the reaction HCOOH* → HCOO* + H* on Rh(211) precovered with 1.7 (Cp) per nm², 1.78 nm² cell by optB88-vdW//rev-vdW-DF2 (remark: not checked against measurements; the search may have missed a lower arrangement of the layer) → ΔE_r (each adsorbed species calculated separately) -0.94 eV
Ge(111) surface with each topmost Ge atom bonded to one H atom, etch step (*Ge)GeHCl2 → *GeCl + GeHCl(g) (GeHCl leaving), in-plane cell area of 1.25 nm² by HSE06-D3(BJ)//r2SCAN+rVV10 (remark: r2SCAN+rVV10 missed its lab check on desorption) → reaction energy to separated products 1.88 eV, energy required to desorb the volatile reaction product 0.69 eV
β-Si₃N₄(0001) terminated with 6.0 NH₂ and 6.0 NH groups per nm², reaction N-H* + N-Si(NH2)3* → (N)2Si(NH2)2* + NH3 (condensation; following N-H* + SiCl4 → N-SiCl3* + HCl and then N-SiCl3* + NH3 → N-SiCl2(NH2)* + HCl and then N-SiCl2(NH2)* + NH3 → N-SiCl(NH2)2* + HCl and then N-SiCl(NH2)2* + NH3 → N-Si(NH2)3* + HCl; the grafted Si is bonded to one NH of the surface), simulation cell of area 1.50 nm² by HSE06-D3(BJ)//r2SCAN+rVV10 (remark: not checked against measurements) → reaction energy to the separated products 0.50 eV
reaction H₂O₂* → 2 OH* on Mo(110) precovered with 2.3 (EtCp) per nm², A = 1.75 nm² by optB88-vdW//rev-vdW-DF2 (remark: not checked against measurements; an adsorbed state may be short-lived) → ΔE_r (each adsorbed species calculated separately) -5.30 eV
the reaction SiH3CH3* → CH3* + SiH3* on Co/Si-terminated CoSi(100) precovered with 2.6 acac per nm², 1.56 nm² cell, acac: acetylacetonate by r2SCAN+rVV10//rev-vdW-DF2 (remark: not checked against measurements; the slab's lower magnetic state isn't used) → ΔE_r (each adsorbed species calculated separately) 0.55 eV
the reaction Ta(CH3OH)(CH3O)(NH2)* → Ta(CH3O)(NH2)* + CH3OH* on N-terminated ε-TaN(10-11) by optB88-vdW//rev-vdW-DF2 (remark: this method puts whole depositions too far uphill) → ΔE_r (each adsorbed species calculated separately) -0.38 eV
HCl* → Cl* + H* on NbSi₂(10-12), Si termination, SiCl precoverage 3.9 nm⁻², A = 1.53 nm² by r2SCAN+rVV10//rev-vdW-DF2 (remark: not checked against measurements) → ΔE_r (each adsorbed species calculated separately) -0.98 eV
hydroxylated hexagonal La2O3(0001), with 10.0 OH per nm², reaction O-H* + O-La(iPrCp)2* → (O)2La(iPrCp)* + iPrCpH (later ligand exchange; following O-H* + La(iPrCp)3 → O-La(iPrCp)2* + iPrCpH; the grafted La is bonded to one O and two OH of the surface), 1.20 nm² cell by r2SCAN+rVV10 (remark: not checked against measurements) → reaction energy to the separated products 1.87 eV, overall reaction energy to separated products, best site found 1.81 eV, ΔE(ads. products), pre-desorption reaction energy 0.81 eV, E_des (product) 1.06 eV
silicon-rich hydrogenated amorphous silicon nitride (SiN:H) with 13% H (modelled as Si52N56H16), reaction Si-N + HCl → Si-Cl + H-N of one molecule with one Si-N bond, at one 1.76 Å bond picked for a low product, with the attacked Si bonded to 1 H, 2 N and 1 Si, and the leaving N to 3 Si at angles of 119° and 125° to the bond by rev-vdW-DF2 on r2SCAN+rVV10 geometries (remark: the same calculation in r2SCAN+rVV10 missed its lab check on reaction energies; the glass is a bond-switching model) → E(product) − E(empty glass) − E(free molecule) -0.81 eV
reaction SiH₂I₂* → SiHI₂* + H* on Si-terminated NiSi₂(111) precovered with 5.2 CH₂CHCH₂ per nm², A = 1.15 nm² by RPBE//rev-vdW-DF2 (remark: not checked against measurements; the surface itself rearranges; the layer rearranges into a higher form than its reference, and a lower one may exist; the layer has a lower arrangement that the search missed; the search may have missed a lower arrangement of the layer) → ΔE_r (each adsorbed species calculated separately) 0.95 eV
amorphous phase of Hf₂Si₂O₅N₂, reaction Si-O + HCl → Si-Cl + H-O of one molecule with one Si-O bond, a single 1.61 Å bond, picked for its low TS energy, between the attacked Si (bound to 3 O, 1 N) and the leaving O (bound to 2 Si, bond angle 176°) by r2SCAN on r2SCAN+rVV10 geometries (remark: the same calculation in r2SCAN+rVV10 missed its lab check on reaction energies; a learned potential made the glass; the search is unsure in glasses with a metal; the attacked bond doesn't fully break) → E(product) − E(empty glass) − E(free molecule) 0.65 eV
Si(110) surface with each topmost Si atom bonded to one H atom, etch step (*Si)(*SiH)2SiH + Cl2(g) → (*Si)(*SiH)SiHCl + *SiHCl (Cl2 breaking the Si-Si chain bond), in-plane cell area of 1.25 nm² by r2SCAN+rVV10 (remark: not checked against measurements) → product energy relative to the separated reactants -2.14 eV, product energy relative to the separated reactants at the best site found -2.59 eV
reaction Ni(cyclo[CCHCHCHCH])(CH2CHCH2)* → Ni(CH2CHCH2)* + cyclo[CCHCHCHCH]* on Ni/Si-terminated NiSi(010) (axes b < a < c) by RPBE//rev-vdW-DF2 (remark: this method puts whole depositions too far uphill; an adsorbate's ring lies on the surface, and has nearly left its metal) → ΔE_r (each adsorbed species calculated separately) -0.98 eV
α-quartz SiO₂(0001) at a coverage of 9.7 F nm⁻², etch step (*O)SiF3 + *Si-F → *O-*Si + SiF4(g) (SiF4 leaving, with a neighbour's F; once the site has reacted with 1 HF), in-plane cell area of 1.44 nm² by rev-vdW-DF2//r2SCAN+rVV10 (remark: not checked against measurements) → ΔE (adsorbed products, before desorption) 2.11 eV
the reaction ZrHBr3* + H* → ZrBr3* + H2* on Al-terminated D023-ZrAl3(110) by RPBE//rev-vdW-DF2 (remark: this method puts whole depositions too far uphill) → ΔE_r (each adsorbed species calculated separately) 0.85 eV
elementary step cyclo[C(CH₂CH₃)(SiCl₂)CHCHCHCH]* → cyclo[C(CH₂CH₃)(SiCl)CHCHCHCH]* + Cl* on the Co/Si-terminated CoSi₂(110) surface by rev-vdW-DF2 (remark: not checked against measurements) → ΔE_r (each adsorbed species calculated separately) -0.02 eV
hydroxylated wurtzite ZnO(10-10), with 3.0 terminal OH, 3.0 bridging OH and 3.0 H2O per nm², reaction O-H* + MoO2Cl2 → O-MoO2Cl* + HCl (first ligand exchange), simulation cell of area 1.34 nm² by HSE06-D3(BJ)//r2SCAN+rVV10 (remark: not checked against measurements) → reaction energy at the best site found, after byproduct desorption and relative to the separated reactants -0.85 eV
GaF₃(01-12) with one added GaF₃ unit, ligand transfer F* + Si(CH3)4 → CH3* + SiF(CH3)3, which hands CH3 to the added Ga atom (originally bonded to 6 F), cell area 2.01 nm² by r2SCAN+rVV10 (remark: not checked against measurements; a surface atom is also pulled from its site; the product has a lower form) → E_rxn, isolated reactants to isolated products -0.69 eV, reaction energy of the product desorption step 1.43 eV
otherwise H-covered diamond(110), reaction CH3* + H* → CH4(g) (recombinative desorption) at two bonded surface atoms (C-CH3 and C-H), 1.07 nm² cell by RPBE//r2SCAN+rVV10 (remark: not checked against measurements) → reaction energy to the separated products 1.11 eV, ΔE(ads. products), pre-desorption reaction energy 1.18 eV, E_des (product) -0.07 eV
reaction Al(C2H5)(hfac)* → Al(hfac)* + C2H5* on Al/Cu-terminated θ-CuAl2(101), hfac: hexafluoroacetylacetonate by optB88-vdW//rev-vdW-DF2 (remark: this method puts whole depositions too far uphill) → ΔE_r (each adsorbed species calculated separately) 0.66 eV
AlH(CH₃)₂* → Al(CH₃)₂* + H* on Cl-precovered, Al-terminated RuAl(100) (5.6 Cl/nm²), A = 1.07 nm² by optB88-vdW//rev-vdW-DF2 (remark: this method puts whole depositions too far uphill; the search may have missed a lower arrangement of the layer) → ΔE_r (each adsorbed species calculated separately) -0.01 eV
otherwise H-covered AlN(0001), reaction C2H5* → H* + C2H4(g) (β-hydride elimination; the group's β H atom goes to a surface Al atom that is two bonds from its site) at two neighbouring top atoms (Al-C2H5 and Al-H), H on three top atoms in four, 1.00 nm² cell by r2SCAN+rVV10 (remark: not checked against measurements) → reaction energy to the separated products 2.12 eV, ΔE(ads. products), pre-desorption reaction energy 1.00 eV, E_des (product) 1.13 eV
In₀.₅Ga₀.₅P(001) 2×2 surface under H coverage, reaction SiH4(g) + H* → SiH3* + H2(g) (exchange with a surface group; the molecule's H atom bonds to the surface group's H atom, and the rest of the molecule stays on the surface) at a surface P atom, one H adsorbed on each dimer, 1.28 nm² slab cell by RPBE//r2SCAN+rVV10 (remark: not checked against measurements; one random arrangement of the alloy) → energy of reaction between isolated reactants and isolated products 0.08 eV, E(separated products, best site found) − E(separated reactants) -0.08 eV, reaction energy from separated reactants to adsorbed products, before desorption 0.08 eV, E_des (product) 0.00 eV
GaAs(110), with one OH on each top Ga and one H on each top As, etch step *Ga + *AsH2 + HBr(g) → *Ga-Br + AsH3(g) (HBr turning AsH2 into AsH3; once the site has reacted with 1 HBr), 1.35 nm² cell by RPBE//r2SCAN+rVV10 (remark: not checked against measurements; the surface is metastable, as it has a lower form) → E_rxn, isolated reactants to isolated products -0.53 eV